Simulation summary

## WNi3In2 (space group P4/mmm), with the lattice vectors of WNi3Mg2
HSE06 results
remark: without LO-TO splitting
highest optical phonon frequency at Γ: 252 cm⁻¹

## Hf2NbTe2 (space group I4/mmm)
rVV10 results
remark: without LO-TO splitting
highest optical phonon frequency at Γ: 219 cm⁻¹